LaO3 in Cmcm, (001) surface, 6.2 Å film / DFT-PBEsol / γ_surf 0.78 J m⁻²
Rh2InSn in I4/mmm, tetragonal, (100) surface, 4.4 Å film / SCAN+rVV10 / γ_surf 1.33 J m⁻²
In2AlBSb4 in Cm, (010) surface, 6.4 Å film / DFT-HSE06 (remark: doubtful: it includes the strain energy of another functional's geometry) / γ_surf 0.42 J m⁻²
TaCo4Al5 in P4/mmm, tetragonal, (110) surface, 4.0 Å film / vdW-DF-cx (remark: doubtful: it includes the strain energy of another functional's geometry) / γ_surf 2.53 J m⁻²
TaNb2VC2 in P3m1, trigonal, (11-20) surface, 6.1 Å film / MACE-MPA-0 (machine-learned potential) / γ_surf 2.83 J m⁻²
FePt2Au in R-3m, rhombohedral, (11-20) surface, 4.1 Å film / PET-OMat-S (machine-learned potential) / γ_surf 1.73 J m⁻²
CaBe2P2 in P-3m1, trigonal, (10-11) surface, 8.7 Å film / MACE-MPA-0 (machine-learned potential) / γ_surf 0.58 J m⁻²
ZrAg5 in C2/m, monoclinic, (110) surface, 11.0 Å film / r2SCAN+SOC (remark: doubtful: it includes the strain energy of another functional's geometry) / γ_surf 1.35 J m⁻²
Nb4Ru5Zn in P4/mmm, tetragonal, (110) surface, 6.7 Å film / MACE-MPA-0 (machine-learned potential) / γ_surf 1.84 J m⁻²
In3Se in R-3m, (11-20) surface, 9.8 Å film / rev-vdW-DF2 (remark: doubtful: it includes the strain energy of another functional's geometry) / γ_surf 0.45 J m⁻²
RbMgSbBr6 in P312, trigonal, (11-20) surface, 7.1 Å film / HSEsol (remark: doubtful: it includes the strain energy of another functional's geometry) / γ_surf 0.10 J m⁻²
TbIr2Ge2 in P4/nmm, tetragonal, (100) surface, 6.3 Å film / DFT-PBEsol / γ_surf 1.59 J m⁻²
MgHfAs2 in R3m, rhombohedral, (11-20) surface, 7.6 Å film / DFT-r2SCAN / γ_surf 0.94 J m⁻²
Pd3AgCu2 in P-3m1, trigonal, (10-10) surface, 4.7 Å film / DFT-HSE06 (remark: doubtful: it includes the strain energy of another functional's geometry) / γ_surf 1.42 J m⁻²
Mn3Co in P63/mmc, hexagonal, (0001) surface, 7.8 Å film / MEAM (force field) / γ_surf 1.47 J m⁻²
Ti3Sn in Cmcm, orthorhombic, (010) surface, 15.6 Å film / DFT-HSE06 (remark: doubtful: it includes the strain energy of another functional's geometry) / γ_surf 1.76 J m⁻²